Calculated properties

Within r²SCAN+rVV10, Bi4SeS5 (R-3m, rhombohedral) is found to have a shear modulus of 21 GPa and a Young's modulus of 53 GPa. Within r2SCAN, Zr2FeSi2 (C2/m) is found to have a shear modulus of 96 GPa and a Young's modulus of 236 GPa. Within r2SCAN, Co6Si2B (P-62m, hexagonal) is found to have a shear modulus of 100 GPa and a Young's modulus of 262 GPa. Within r2SCAN, MnRuAs2 (Pmn21) is found to have a shear modulus of 62 GPa and a Young's modulus of 159 GPa. Zr2NiGe (P21/m) was studied in r2SCAN, where its shear modulus equals 66 GPa and its Young's modulus equals 172 GPa. Within r2SCAN, LiYNi2Ge2 (P-3m1, trigonal) is found to have a shear modulus of 54 GPa and a Young's modulus of 139 GPa. Within r2SCAN, Si3C (P-4m2, tetragonal) is found to have a shear modulus of 98 GPa and a Young's modulus of 235 GPa. Within r2SCAN, Ag5Al (P-62m, hexagonal) is found to have a shear modulus of 29 GPa and a Young's modulus of 80 GPa. BiSbSeBr (R-3m, rhombohedral) was studied in r²SCAN+rVV10, where its shear modulus equals 13 GPa and its Young's modulus equals 33 GPa. In7AlP8 (F-43m, cubic) was studied in r2SCAN, where its shear modulus equals 36 GPa and its Young's modulus equals 92 GPa. BaBiO(BO3) (Pnma, orthorhombic) was studied in r2SCAN, where its shear modulus equals 31 GPa and its Young's modulus equals 77 GPa. Hf2CuSi2 (C2/m, monoclinic) was studied in r2SCAN, where its shear modulus equals 100 GPa and its Young's modulus equals 250 GPa. Within r²SCAN+rVV10, BaCu (P6_3/mmc, hexagonal) is found to have a shear modulus of 8 GPa and a Young's modulus of 20 GPa. Within r²SCAN+rVV10, CsPt2Te3 (R-3m, rhombohedral) is found to have a shear modulus of 15 GPa and a Young's modulus of 38 GPa. Th5PSe4 (I4/mmm) was studied in r²SCAN+rVV10, where its shear modulus equals 35 GPa and its Young's modulus equals 96 GPa. La3Si2 (P4/mbm, tetragonal) was studied in r2SCAN, where its shear modulus equals 31 GPa and its Young's modulus equals 80 GPa.